Q: What does DFT (r2SCAN) give for intermetallic Co5CuAl4 (space group #123)?
A: The density of states within about 0.2 eV of the Fermi level is 0.589 states/eV per atom, the spin polarisation near the Fermi level is -54.65 %, the shear modulus (Hill average) is 68.95 GPa, the Young's modulus (Hill average) is 179.8 GPa, the elastic constant C11 is 162.7 GPa and the elastic constant C12 is 146.8 GPa.

Task: estimate the optB88-vdW result for intermetallic MoCu (space group #221).
Answer: density of states within about 0.2 eV of the Fermi level 1.149 states/eV per atom and mean Fermi velocity 4.484 10⁵ m/s

Task: estimate the WC result for Cd3S3SeZn (space group #123).
Answer: density of states within about 0.2 eV of the Fermi level 0.202 states/eV per atom

Task: estimate the HSEsol result for Ti6PdSe2 (space group P-62m) (on the lattice of Zr6PdSe2).
Answer: density of states within about 0.2 eV of the Fermi level 0.432 states/eV per atom

Q: What does HSE12s give for intermetallic Ta2Nb7 (space group #12) (6 GPa)?
A: The density of states within about 0.2 eV of the Fermi level is 1.145 states/eV per atom.

Task: estimate the DFT (PBEsol) result for vanadium titanium carbide (V4TiC5) (space group #166).
Answer: density of states within about 0.2 eV of the Fermi level 0.388 states/eV per atom

Q: What does DFT (r2SCAN) give for iron silicide (Fe5Si) (space group #12) (magnetic ordering: ferromagnetic)?
A: The density of states within about 0.2 eV of the Fermi level is 0.530 states/eV per atom, the spin polarisation near the Fermi level is -30.78 % and the largest spin moment on one atom is 2.699 μB.

Q: What does DFT (r2SCAN) give for AmOCl (space group P4/nmm) (remark: doubtful)?
A: The density of states within about 0.2 eV of the Fermi level is 0.689 states/eV per atom and the spin polarisation near the Fermi level is 100 %.

Task: estimate the DFT (r2SCAN) result for intermetallic ScFe5 (space group #191) (under +1.5% shear between [1-100] and [11-20]).
Answer: density of states within about 0.2 eV of the Fermi level 0.827 states/eV per atom, spin polarisation near the Fermi level -64.27 %, largest spin moment on one atom 2.649 μB, energy relative to the unstrained cell 0.567 meV/atom and shear stress 0.867 GPa

Task: estimate the DFT (r2SCAN) result for MnNiSi (space group P63/mmc) (at 1.5 GPa).
Answer: density of states within about 0.2 eV of the Fermi level 0.589 states/eV per atom, spin polarisation near the Fermi level -53.84 % and largest spin moment on one atom 3.527 μB

Task: estimate the DFT (PBEsol) result for GeORb (space group #139) (1 GPa).
Answer: density of states within about 0.2 eV of the Fermi level 0.173 states/eV per atom

Task: estimate the DFT (r2SCAN) result for tantalum vanadium germanide (TaVGe) (space group #74) (uniaxial [100] strain of -2.4%).
Answer: density of states within about 0.2 eV of the Fermi level 0.654 states/eV per atom, energy relative to the unstrained cell 6.989 meV/atom and uniaxial stress, positive in tension -6.085 GPa